First-principles data

[the Boltzmann equation for a metal (r2SCAN, scaled by Ziman's formula, with PBEsol's spin-orbit correction)] MgHf3O (space group #63): electrical resistivity due to phonon scattering at 77 K in the Ziman approximation, using r2SCAN with any correction for spin-orbit interaction = 8.42 micro-ohm cm
[the Boltzmann equation for a metal (r2SCAN, scaled by Ziman's formula, with PBEsol's spin-orbit correction)] dihafnium nitride (space group #58): electrical resistivity due to phonon scattering at 77 K in the Ziman approximation, using r2SCAN with any correction for spin-orbit interaction = 3.90 micro-ohm cm
[the Boltzmann equation for a metal (r2SCAN, scaled by Ziman's formula, with PBEsol's spin-orbit correction)] Sc5Sb4S (space group #139): electrical resistivity due to phonon scattering at 77 K in the Ziman approximation, using r2SCAN with any correction for spin-orbit interaction = 19.15 micro-ohm cm
[the Boltzmann equation for a metal (r2SCAN, scaled by Ziman's formula, with PBEsol's spin-orbit correction)] ThCoC2 (space group #38): electrical resistivity due to phonon scattering at 77 K in the Ziman approximation, using r2SCAN with any correction for spin-orbit interaction = 8.76 micro-ohm cm
[the Boltzmann equation for a metal (r2SCAN, scaled by Ziman's formula, with PBEsol's spin-orbit correction)] HfZrC (space group #12): electrical resistivity due to phonon scattering at 77 K in the Ziman approximation, using r2SCAN with any correction for spin-orbit interaction = 4.23 micro-ohm cm
[the Boltzmann equation for a metal (r2SCAN, scaled by Ziman's formula, with PBEsol's spin-orbit correction)] TaW7 (space group Im-3m), spin-orbit: if heavy: electrical resistivity due to phonon scattering at 77 K in the Ziman approximation, using r2SCAN with any correction for spin-orbit interaction = 0.67 micro-ohm cm
[the Boltzmann equation for a metal (r2SCAN, scaled by Ziman's formula, with PBEsol's spin-orbit correction)] InSn2S4 (space group R-3m), spin-orbit: if heavy: electrical resistivity due to phonon scattering at 77 K in the Ziman approximation, using r2SCAN with any correction for spin-orbit interaction = 20.29 micro-ohm cm
[the Boltzmann equation for a metal (r2SCAN, scaled by Ziman's formula, with PBEsol's spin-orbit correction)] HfTi2P (space group #63): electrical resistivity due to phonon scattering at 77 K in the Ziman approximation, using r2SCAN with any correction for spin-orbit interaction = 5.07 micro-ohm cm
[the Boltzmann equation for a metal (r2SCAN, scaled by Ziman's formula, with PBEsol's spin-orbit correction)] Rh3Sn4 (space group #12): electrical resistivity due to phonon scattering at 77 K in the Ziman approximation, using r2SCAN with any correction for spin-orbit interaction = 5.36 micro-ohm cm
[the Boltzmann equation for a metal (r2SCAN, scaled by Ziman's formula, with PBEsol's spin-orbit correction)] InSnTe2 (space group #166): electrical resistivity due to phonon scattering at 77 K in the Ziman approximation, using r2SCAN with any correction for spin-orbit interaction = 14.20 micro-ohm cm
[the Boltzmann equation for a metal (r2SCAN, scaled by Ziman's formula, with PBEsol's spin-orbit correction)] TaMo2C2 (space group #166): electrical resistivity due to phonon scattering at 77 K in the Ziman approximation, using r2SCAN with any correction for spin-orbit interaction = 3.74 micro-ohm cm
[the Boltzmann equation for a metal (r2SCAN, scaled by Ziman's formula, with PBEsol's spin-orbit correction)] BiIn4Te3 (space group #139): electrical resistivity due to phonon scattering at 77 K in the Ziman approximation, using r2SCAN with any correction for spin-orbit interaction = 5.44 micro-ohm cm
[the Boltzmann equation for a metal (r2SCAN, scaled by Ziman's formula, with PBEsol's spin-orbit correction)] Ti7TaN8 (space group #225): electrical resistivity due to phonon scattering at 77 K in the Ziman approximation, using r2SCAN with any correction for spin-orbit interaction = 2.10 micro-ohm cm
[the Boltzmann equation for a metal (r2SCAN, scaled by Ziman's formula, with PBEsol's spin-orbit correction)] TlSn4Se8 (space group #166): electrical resistivity due to phonon scattering at 77 K in the Ziman approximation, using r2SCAN with any correction for spin-orbit interaction = 37.33 micro-ohm cm
[the Boltzmann equation for a metal (r2SCAN, scaled by Ziman's formula, with PBEsol's spin-orbit correction)] InZr4Te8 (space group #166): electrical resistivity due to phonon scattering at 77 K in the Ziman approximation, using r2SCAN with any correction for spin-orbit interaction = 27.79 micro-ohm cm
[the Boltzmann equation for a metal (r2SCAN, scaled by Ziman's formula, with PBEsol's spin-orbit correction)] TaV2C (space group #12), spin-orbit: if heavy: electrical resistivity due to phonon scattering at 77 K in the Ziman approximation, using r2SCAN with any correction for spin-orbit interaction = 1.77 micro-ohm cm